When an O atom (bonded to 3 In and 1 Zn; 3.01 Å from the defect) at an O vacancy (charge 0; the missing O was bonded to 2 In and 1 Zn; nearest metals In at 2.0 Å, In at 2.1 Å, Zn at 2.6 Å, Zn at 2.8 Å and Zn at 3.4 Å) in amorphous In-Zn oxide (In:Zn = 1:3) is calculated with HSE06 on r2SCAN geometries (remark: such values missed their lab check; a learned potential made the glass; it may ionize in a larger cell), the ¹⁷O QCC (C_Q) is -1.70 MHz.
We ran LAK on r2SCAN geometries on an O atom (bonded to 1 In and 2 Ga; 3.08 Å from the defect) at an O vacancy holding one H (charge +1; as H on metal; the missing O was bonded to 1 In and 2 Ga; nearest metals Ga at 1.8 Å, In at 1.9 Å, Ga at 2.8 Å, Ga at 3.3 Å and Ga at 3.4 Å) in amorphous In-Ga-Zn oxide (In:Ga:Zn = 2:3:1) (remark: such values missed their lab check; a learned potential made the glass) and found that its ¹⁷O QCC (C_Q) is 4.83 MHz.
When an O atom (bonded to 2 In and 1 Ga; 3.65 Å from the defect) at an O vacancy (charge 0; the missing O was bonded to 4 In; nearest metals In at 1.7 Å, In at 2.2 Å, In at 2.4 Å, In at 2.8 Å and In at 3.3 Å) in amorphous ternary oxide containing indium and gallium in a mole ratio of 3 to 1 is calculated with HSE06 on r2SCAN geometries (remark: such values missed their lab check; a learned potential made the glass; it may ionize in a larger cell), the ¹⁷O QCC (C_Q) is 5.64 MHz.
We ran r2SCAN with semicore states on an O atom (bonded to 2 Ga and 1 Zn at 1.82 to 2.00 Å) in amorphous ternary oxide containing gallium and zinc in a mole ratio of 5 to 1 (defect-free, melt-quenched sample 7) (remark: such values missed their lab check; a learned potential made the glass) and found that its ¹⁷O QCC (C_Q) is 5.75 MHz.